Simulation summary

- NbV7S14 (space group P-3), (11-21) surface plane: r²SCAN surface energy σ 0.49 J/m2
- KSc(CO3)2 (space group R-3), boron-for-carbon substitution (B_C): derived from HSE06, and from the study of a defect (r2SCAN, against HSE06's band edges, with one trapped carrier's self-interaction removed) ΔE between dopant acceptor level EA and nearest band edge 2.11 eV
- Cs5Rb10Cu15SbO4(AsO4)9 (space group Cm): r²SCAN (remark: the magnetic order is undecided) net spin moment 0.03 μB per atom
- Ta9S5 (space group Aem2): r²SCAN compression modulus 142 GPa
- Sc2TaN2 (space group P4/nmm), (0 0 1) surface plane: r²SCAN surface energy σ 1.63 J/m2
- Zn9GeF20 (space group C2/m): r²SCAN EST (hole) 1.67 eV, self-trapped hole (STH) level above Ev 3.20 eV
- RbSr5Cr8P8 (space group Amm2): r2SCAN+rVV10 ρ 4.02 g/cc, formation energy with respect to competing phases 19 meV per atom, atomisation energy per atom 3.88 eV atom⁻¹, N(EF) 0.40 per eV per atom
- NiCu4Zn (space group C2): r²SCAN shear elastic modulus 59 GPa, Young's modulus of elasticity 158 GPa